DFT results

HSE06 ΔSCF on r2SCAN+rVV10 geometries run on clean (111) surface of Cu₂O, C atom (in C13H17HfO; bonded to 3 H and O) of reacted Hf(MeCp)2Me(OMe) (split into C13H17HfO (on O) and CH3 (on Cu)), surface coverage 0.81 nm⁻² (remark: not checked against measurements; another termination may be more stable; the surface is metastable, as it has a lower form; includes a rearrangement of the slab; other products may be lower) finished: core-level C 1s binding-energy shift (relative to C bonded to 3 H and O in gaseous Hf(MeCp)2Me(OMe)) = -0.26 eV
PBEsol ΔSCF on r2SCAN+rVV10 geometries run on bare Co(0001), C atom (in CH3; bonded to 3 H, and to 3 Co of the surface) of the adsorbed product of the step InMe3 → InMe2* + Me*, coverage 1.19 per nm² (remark: not checked against measurements; the product may have lower forms) finished: ΔBE(C 1s) vs. C bonded to 3 H and In in InMe3(g) (adsorbate-free surface work function added) = -0.46 eV
HSE06 ΔSCF on r2SCAN+rVV10 geometries run on OH/H-terminated Si(100)-(2×1) (one of each per dimer, all OH on the same side of the dimer row), C atom (in a molecule with no bond to the surface; bonded to 2 H and 2 C) of intact adsorbed EtCOOH, surface coverage 0.85 nm⁻² (remark: not checked against measurements; the surface is metastable, as it has a lower form; at best metastable, as a reacted form is lower) finished: core-level C 1s binding-energy shift (relative to C bonded to 2 H and 2 C in gaseous EtCOOH) = -1.19 eV
PBEsol ΔSCF on r2SCAN+rVV10 geometries run on pristine molybdenum (110) substrate, C atom (bonded to H and 2 C, and to Mo of the surface; one of 2 alike) of intact adsorbed Ru(EtCp)2, surface coverage 0.89 nm⁻² (remark: not checked against measurements; partly dissociated, with a bond stretched by over 18%) finished: core-level C 1s binding-energy shift (relative to C bonded to H, 2 C and Ru in gaseous Ru(EtCp)2, the lower in binding energy of 2 such, after adding the adsorbate-free surface's work function) = -1.29 eV
HSE06 ΔSCF on r2SCAN+rVV10 geometries run on hydroxylated monoclinic HfO₂(001) surface (7.6 bridging OH/nm²), C atom (in C9H17N2Zr; bonded to H, 2 C and Zr; one of 5 alike) of the adsorbed product of the step O-H* + ZrCp(NMe2)3 → O-Zr(C5H5)(NMe2)2* + HNMe2, surface coverage 0.95 nm⁻² (remark: not checked against measurements; the product may have lower forms) finished: core-level C 1s binding-energy shift relative to C bonded to H, 2 C and Zr in gaseous ZrCp(NMe2)3 = -0.02 eV
r2SCAN ΔSCF on r2SCAN+rVV10 geometries run on pristine palladium (111) substrate, C atom (bonded to 3 H and C) of intact adsorbed EtSH, surface coverage 0.95 nm⁻² (remark: not checked against measurements) finished: core-level C 1s binding-energy shift (relative to C bonded to 3 H and C in gaseous EtSH, after adding the adsorbate-free surface's work function) = -0.88 eV, initial-state part of the C 1s shift (relative to C bonded to 3 H and C in gaseous EtSH, after adding the adsorbate-free surface's work function) = 1.26 eV, final-state (screening) part of the C 1s shift (relative to C bonded to 3 H and C in gaseous EtSH, after adding the adsorbate-free surface's work function) = -2.14 eV
PBEsol ΔSCF on HSE06 geometries run on SiO2 on the polar faces of 4H-SiC (model 4), C atom (bonded to 1 H at 1.08 Å, 1 C at 1.55 Å and 2 Si at 1.85 to 1.93 Å; 1.2 Å from the defect's centre; 1.5 Å into the 4H-SiC from the interface at the Si face (0001) of 4H-SiC) at a regular C-C bond with added 2 F (charge 0; 0.4 Å into the 4H-SiC from the interface at the Si face (0001) of 4H-SiC) in a stack (remark: atoms' shifts narrowly missed their lab check; one small model of the interface; a bond of the stack has broken; the named bond stays whole, and another breaks) finished: C 1s BE shift (reference: mean peak position inside defect-free 4H-SiC) = 0.38 eV, initial-state contribution to the C 1s core-level shift relative to the mean line position inside defect-free 4H-SiC = -0.03 eV, core-hole relaxation contribution to the C 1s chemical shift vs. the defect-free 4H-SiC interior average = 0.41 eV
HSE06 ΔSCF on r2SCAN+rVV10 geometries run on clean β-Si₃N₄(0001) slab, C atom (bonded to 3 H and C; one of 4 alike) of intact adsorbed Zr(NEtMe)4, surface coverage 0.67 nm⁻² (remark: not checked against measurements; the surface is metastable, as it has a lower form; partly dissociated, with a bond stretched by over 18%) finished: ΔBE(C 1s) relative to the C bonded to 3 H and C in gaseous tetrakis(ethylmethylamino)zirconium = 0.36 eV
RPBE ΔSCF on r2SCAN+rVV10 geometries run on O-covered Ir(111) (0.25 ML, fcc sites, 2×2), C atom (bonded to 3 H and C) of intact adsorbed (1,3-cyclohexadiene)(methylcyclopentadienyl)iridium, surface coverage 0.98 nm⁻² (remark: not checked against measurements; partly dissociated, with a bond stretched by over 18%; a bond of the surface opens) finished: core-level C 1s binding-energy shift (relative to C bonded to 3 H and C in gaseous Ir(MeCp)(chd), after adding the adsorbate-free surface's work function) = -0.70 eV
r2SCAN ΔSCF on r2SCAN+rVV10 geometries run on bare W(110), C atom (bonded to 3 H and C; one of 4 alike) of intact adsorbed Si(OEt)4, coverage 0.88 per nm² (remark: not checked against measurements; partly dissociated, with a bond stretched by over 18%; at best metastable, as a reacted form is lower) finished: core-level C 1s binding-energy shift (relative to C bonded to 3 H and C in gaseous Si(OEt)4, after adding the adsorbate-free surface's work function) = -0.40 eV, initial-state part of the C 1s shift (relative to C bonded to 3 H and C in gaseous Si(OEt)4, after adding the adsorbate-free surface's work function) = 1.54 eV, final-state (screening) part of the C 1s shift (relative to C bonded to 3 H and C in gaseous Si(OEt)4, after adding the adsorbate-free surface's work function) = -1.94 eV
PBEsol ΔSCF on r2SCAN+rVV10 geometries run on hydroxylated wurtzite ZnO(0001) surface with 5.6 OH per nm² in bridge sites, C atom (bonded to 2 H and C, and to O of the surface) of intact adsorbed C2H4, surface coverage 0.92 nm⁻² (remark: not checked against measurements; the slab has an unscreened polarization field; a bond of the surface opens) finished: C 1s BE shift (reference: C attached to C and 2 H in C₂H₄ vapor) = -1.48 eV
HSE06 ΔSCF on r2SCAN+rVV10 geometries run on clean Ge(100)-p(2×2) with buckled dimers, C atom (bonded to H, 2 C and Co; one of 5 alike) of intact adsorbed CoCp(CO)2, surface coverage 0.78 nm⁻² (remark: not checked against measurements; less sure, as electrons probably drifted into a level that the hole pulls down) finished: core-level C 1s binding-energy shift (relative to C bonded to H, 2 C and Co in gaseous CoCp(CO)2) = -0.46 eV
HSE06 ΔSCF on r2SCAN+rVV10 geometries run on hydroxylated anatase TiO2(001), with 4.7 terminal OH per nm², C atom (bonded to 2 O and C) of intact adsorbed EtCOOH, coverage 0.78 per nm² (remark: not checked against measurements; the real surface's full reconstruction is left out; less sure, as electrons probably drifted into a level that the hole pulls down) finished: C 1s XPS binding-energy shift relative to C bonded to 2 O and C in propionic acid vapor = -0.18 eV
r2SCAN ΔSCF on r2SCAN+rVV10 geometries run on hydroxylated α-Al2O3(0001), with 15.3 bridging OH per nm², C atom (in C2CoO2; bonded to O and Co; one of 2 alike) of the adsorbed product of the step O-H* + CoCp(CO)2 → O-Co(CO)2* + CpH, coverage 0.73 per nm² (remark: not checked against measurements; the product may have lower forms; less sure, as electrons probably drifted into a level that the hole pulls down) finished: core-level C 1s binding-energy shift (relative to C bonded to O and Co in gaseous CoCp(CO)2) = -1.44 eV, final-state (screening) part of the C 1s shift (relative to C bonded to O and Co in gaseous CoCp(CO)2) = -0.73 eV
r2SCAN ΔSCF on r2SCAN+rVV10 geometries run on (111) face of TiN with NH filling all positions of the missing next nitrogen layer, C atom (in C8H24N4Ta; bonded to 3 H and N; one of 8 alike) of the adsorbed product of the step N-H* + Ta(NMe2)5 → N-Ta(NMe2)4* + HNMe2, surface coverage 1.08 nm⁻² (remark: not checked against measurements; an idealized termination; the product may have lower forms; the hole is probably overscreened in this small cell) finished: C 1s BE shift (adsorbate-free surface WF added, ref. C bonded to 3 H and N in PDMAT gas) = -1.97 eV, final-state (screening) part of the C 1s shift (relative to C bonded to 3 H and N in gaseous Ta(NMe2)5, after adding the adsorbate-free surface's work function) = -1.36 eV
r2SCAN ΔSCF on r2SCAN+rVV10 geometries run on amorphous InGaZnO₄ surface at a coverage of 6.9 OH per nm², C atom (in C5H14NOSn; bonded to H, 2 C and Sn) of the adsorbed product of the step O-Sn(iPr)(NMe2)2* + H2O → O-Sn(iPr)(NMe2)(OH)* + HNMe2 (earlier: Sn(iPr)(NMe2)3 binds at O-H and loses NMe2 as HNMe2), surface coverage 0.86 nm⁻² (remark: not checked against measurements; one small patch, and a learned potential made the glass; the surface is metastable, as it has a lower form; the product may have lower forms) finished: core-level C 1s binding-energy shift (relative to C bonded to H, 2 C and Sn in gaseous Sn(iPr)(NMe2)3) = -0.43 eV, initial-state part of the C 1s shift (relative to C bonded to H, 2 C and Sn in gaseous Sn(iPr)(NMe2)3) = 0.35 eV, final-state (screening) part of the C 1s shift (relative to C bonded to H, 2 C and Sn in gaseous Sn(iPr)(NMe2)3) = -0.78 eV
PBEsol ΔSCF on r2SCAN+rVV10 geometries run on clean (101̄0) surface of AlN, C atom (in C6H18N3Ti; bonded to 3 H and N; C-N 1.46 Å) of the adsorbed product of the step Ti(NMe2)4 → Ti(NMe2)3* + NMe2*, surface coverage 1.08 nm⁻² (remark: not checked against measurements; the product may have lower forms) finished: C 1s core-level shift vs. C bonded to 3 H and N in gas-phase Ti(NMe2)4, averaged over 8 such atoms = -0.56 eV
r2SCAN ΔSCF on r2SCAN+rVV10 geometries run on α-cristobalite SiO2(101) with 2.4 OSiMe3 and 2.4 OH per nm², C atom (in a molecule with no bond to the surface; bonded to H and 2 N; C-N 1.32 to 1.34 Å) of intact adsorbed 1,2,4-triazole, coverage 0.61 per nm² (remark: not checked against measurements; one of several forms of this termination) finished: core-level C 1s binding-energy shift (relative to C bonded to H and 2 N in gaseous triazole, 1.32 and 1.34 Å from its heavy neighbours) = -1.05 eV, initial-state part of the C 1s shift (relative to C bonded to H and 2 N in gaseous triazole, 1.32 and 1.34 Å from its heavy neighbours) = -0.07 eV, final-state (screening) part of the C 1s shift (relative to C bonded to H and 2 N in gaseous triazole, 1.32 and 1.34 Å from its heavy neighbours) = -0.98 eV
HSE06 ΔSCF on r2SCAN geometries run on cubic diamond (C), S–S defect pair (S_C–S_C), charge 0, atom: C with 4 C at 1.54 to 1.59 Å, 2.5 Å from the defect (remark: such values missed their lab check; one k-point can split like atoms by about 0.3 eV) finished: change in carbon 1s binding energy from its perfect-crystal value = 0.12 eV
r2SCAN ΔSCF on r2SCAN+rVV10 geometries run on pristine tantalum (110) substrate, C atom (bonded to H, 2 C and O) of intact adsorbed iPrOH, surface coverage 0.81 nm⁻² (remark: not checked against measurements; at best metastable, as a reacted form is lower) finished: core-level C 1s binding-energy shift (relative to C bonded to H, O and 2 C in gaseous iPrOH, after adding the adsorbate-free surface's work function) = -0.69 eV, initial-state part of the C 1s shift (relative to C bonded to H, O and 2 C in gaseous iPrOH, after adding the adsorbate-free surface's work function) = 2.11 eV, final-state (screening) part of the C 1s shift (relative to C bonded to H, O and 2 C in gaseous iPrOH, after adding the adsorbate-free surface's work function) = -2.80 eV
r2SCAN ΔSCF on r2SCAN+rVV10 geometries run on hydroxylated monoclinic ZrO2(-111), with 4.5 bridging OH per nm², C atom (bonded to 3 H and N; one of 6 alike) of intact adsorbed ZrCp(NMe2)3, coverage 0.75 per nm² (remark: not checked against measurements; partly dissociated, with a bond stretched by over 18%; a bond of the surface opens) finished: carbon 1s binding energy minus that of carbon bonded to 3 hydrogen atoms and one nitrogen atom in gaseous ZrCp(NMe2)3 = -1.14 eV, initial-state part of the C 1s shift (relative to C bonded to 3 H and N in gaseous ZrCp(NMe2)3) = 0.15 eV, core-hole screening (final-state) term of the C 1s binding energy shift w.r.t. C with 3 H and one N neighbors in gas-phase CpZr(NMe2)3 = -1.29 eV
r2SCAN ΔSCF on r2SCAN+rVV10 geometries run on clean (101̄0) surface of GaN, C atom (bonded to H, 2 C and Pt) of intact adsorbed Pt(MeCp)Me3, surface coverage 1.01 nm⁻² (remark: not checked against measurements; partly dissociated, with a bond stretched by over 18%; at best metastable, as a reacted form is lower) finished: core-level C 1s binding-energy shift (relative to C bonded to H, 2 C and Pt in gaseous Pt(MeCp)Me3, 1.43, 1.43 and 2.33 Å from its heavy neighbours) = -0.87 eV, initial-state part of the C 1s shift (relative to C bonded to H, 2 C and Pt in gaseous Pt(MeCp)Me3, 1.43, 1.43 and 2.33 Å from its heavy neighbours) = 0.56 eV, final-state (screening) part of the C 1s shift (relative to C bonded to H, 2 C and Pt in gaseous Pt(MeCp)Me3, 1.43, 1.43 and 2.33 Å from its heavy neighbours) = -1.43 eV
r2SCAN ΔSCF on r2SCAN+rVV10 geometries run on bare Pt(111), C atom (in C9H15Pt; bonded to H, 2 C and Pt, and to Pt of the surface; one of 2 alike) of the adsorbed product of the step Pt(MeCp)Me3 → C9H15Pt* + H* (Pt(MeCp)Me3 dissociates at a C-H bond of the ring's methyl), coverage 0.94 per nm² (remark: not checked against measurements; the program warned about the relaxation's electronic state; the product may have lower forms) finished: core-level C 1s binding-energy shift (relative to C bonded to H, 2 C and Pt in gaseous Pt(MeCp)Me3, C-C 1.43 Å, C-Pt 2.33 Å, after adding the adsorbate-free surface's work function) = 0.27 eV, initial-state part of the C 1s shift (relative to C bonded to H, 2 C and Pt in gaseous Pt(MeCp)Me3, C-C 1.43 Å, C-Pt 2.33 Å, after adding the adsorbate-free surface's work function) = 2.48 eV, final-state (screening) part of the C 1s shift (relative to C bonded to H, 2 C and Pt in gaseous Pt(MeCp)Me3, C-C 1.43 Å, C-Pt 2.33 Å, after adding the adsorbate-free surface's work function) = -2.21 eV
r2SCAN ΔSCF on r2SCAN+rVV10 geometries run on bare Cu(111), C atom (in C4FeO4; bonded to O and Fe; one of 2 alike) of reacted Fe(CO)5 (split into C4FeO4 (on Cu) and CO (on Cu)), coverage 1.14 per nm² (remark: not checked against measurements; other products may be lower) finished: core-level C 1s binding-energy shift (relative to C bonded to O and Fe in gaseous Fe(CO)5, a mean over 5 such atoms, after adding the adsorbate-free surface's work function) = -3.08 eV, initial-state part of the C 1s shift (relative to C bonded to O and Fe in gaseous Fe(CO)5, a mean over 5 such atoms, after adding the adsorbate-free surface's work function) = -0.51 eV, final-state (screening) part of the C 1s shift (relative to C bonded to O and Fe in gaseous Fe(CO)5, a mean over 5 such atoms, after adding the adsorbate-free surface's work function) = -2.57 eV